Computed values

Within DFT (PBEsol), rhombohedral LiSbS2 (space group R-3m) is found to have a compression modulus of 49 GPa.

HfSnSi2O8 (space group I-4m2) was studied in HSE06@PBE, where its theoretical minimum direct energy gap equals 4.401 eV.

tetragonal Sr2SnNbO6 (space group P4/mmm) was studied in DFT (PBEsol), where its formation enthalpy equals -2.61 eV atom⁻¹.

Within DFT (PBEsol), orthorhombic SiSn (space group Imm2) is found to have a Voigt–Reuss–Hill shear modulus of 34.75 GPa, a modulus of elasticity (Hill average) of 87.44 GPa, a VRH Poisson's ratio of 0.258, a theoretical Vickers hardness (H_v, empirical model) of 5.247 GPa, a polycrystalline longitudinal sound velocity of 4.839 km/s and a S-wave velocity of the polycrystalline material of 2.763 km/s.

cubic perovskite lead hafnate was studied in AM05 (remark: doubtful: it includes the strain energy of another functional's geometry), where its formation enthalpy equals -2.45 eV atom⁻¹.

tetragonal Ca2ZrTiO6 (space group P4/mmm) (3 GPa) was studied in DFT (PBE), where its theoretical minimum direct energy gap equals 1.977 eV.

cubic FeCoTi4O8 (space group F-43m) was studied in DFT (PBEsol) (remark: doubtful), where its net magnetic moment μ equals 0.24 Bohr magnetons per atom.

Within DFT (r2SCAN), L10 iron palladium (space group P4/mmm) (1.5 GPa) is found to have a V/N of 13.6 Å³ per atom.

Within BLYP, Pb2SnTiO6 (space group P4mm) is found to have a theoretical minimum direct energy gap of 2.349 eV.

Within DFT (LDA), hcp Mg (space group P63/mmc) (+2.25% uniaxial strain along [11-20]) (remark: without LO-TO splitting) is found to have a maximum zone-center phonon frequency (no LO-TO splitting) of 267 cm-1. In the lab, unstrained Mg (hcp, P63/mmc) shows a highest zone-centre phonon of 7.23 THz (290 K, Γ3+ mode, from force-constant fit to measured phonon data).

Within DFT (PBE), AsTe (space group Fm-3m) is found to have an electronic density of states near the Fermi level (within about 0.2 eV) of 0.548 states/eV per atom and an avg. Fermi velocity v_F of 14.68 10⁵ m/s.

orthorhombic SrCaH4 (space group Pmn21) was studied in DFT (PBEsol), where its effective mass of electrons equals 0.89 mₑ.

A two-dimensional crystal of MoVSe4 was studied in DFT (PBEsol), where its electronic density of states near the Fermi level (within about 0.2 eV) equals 0.638 states/eV per atom.

Within PET-OMAD-S (machine-learned potential), rhombohedral SrCaF4 (space group R-3m) (-1.5% isotropic strain within the (0001) plane) is found to have a lowest optical phonon frequency at Γ (imaginary shown as negative) of 118.2 cm-1.

Within GFN1-xTB (tight binding), MnP-type nickel monosilicide (space group Pnma) ([001] axis strained by +2.4%, remaining dimensions unchanged) (remark: doubtful: it relaxed to a cell whose proportions differ from the given one's by over 8%) is found to have a strain energy of 3.474 meV/atom and a uniaxial stress (tension positive) of 2.634 GPa.

monoclinic GeSi7 (space group Cm) (starting from the monoclinic Cm structure) was studied in DFT (PBEsol), where its theoretical minimum direct energy gap equals 0.785 eV.